| Compound | Case | Functional | Remark | Quadrupole coupling C_Q of ⁶⁷Zn [MHz] | Field-gradient asymmetry η |
|---|---|---|---|---|---|
| amorphous In-Zn oxide (In:Zn = 1:5) | Zn atom (bonded to 4 O; 3.78 Å from the defect) at an O vacancy (charge 0; the missing O was bonded to 2 In and 2 Zn; nearest metals In at 1.7 Å, Zn at 1.9 Å, Zn at 2.1 Å, In at 2.9 Å and Zn at 3.2 Å) | r2SCAN meta-GGA | such values missed their lab check; a learned potential made the glass; it may ionize in a larger cell | -13.8 | 0.31 |
| non-crystalline In–Ga–Zn oxide with [In]:[Ga]:[Zn] = 2:1:3 | Zn atom (bonded to 4 O; 2.91 Å from the defect) at interstitial H (charge -1; as a hydroxyl; nearest metals Zn at 2.3 Å, Zn at 2.4 Å, Ga at 2.7 Å, Zn at 2.9 Å and Ga at 3.0 Å) | r2SCAN meta-GGA | such values missed their lab check; a learned potential made the glass; it may ionize in a larger cell; metals trap two of the electrons, and in HSE06 such forms are almost never as stable as charge +1; the sign means little, as η is near 1 | -16.2 | 0.98 |
| a-InZnO (In:Zn = 1:1) | Zn atom (neighbours O at 1.91, 1.95 and 1.99 Å; H at 1.64 Å; nearest metal Zn at 2.62 Å; 1.64 Å from the defect) at interstitial H (charge -1; as H on metal; nearest metals Zn at 1.6 Å, Zn at 1.7 Å, In at 3.3 Å, Zn at 3.5 Å and In at 3.6 Å) | HSE06 on r2SCAN geometries | such values missed their lab check; a learned potential made the glass; usually not the lowest form at this charge | 13.8 | 0.63 |
| amorphous In-Zn oxide (In:Zn = 1:3) | Zn atom (bonded to 4 O; 3.79 Å from the defect) (the lower in coupling of 2 such) at an O vacancy with one H 3.4 Å away (charge -1; as H on metal; the missing O was bonded to 4 Zn; the metals nearest to the vacant site are In at 1.8 Å, Zn at 1.9 Å, Zn at 1.9 Å, Zn at 2.7 Å and Zn at 3.1 Å) | r2SCAN meta-GGA | such values missed their lab check; a learned potential made the glass; it may ionize in a larger cell; metals trap two of the electrons, and in HSE06 such forms are almost never as stable as charge +1; the sign means little, as η is near 1 | -22.4 | 0.90 |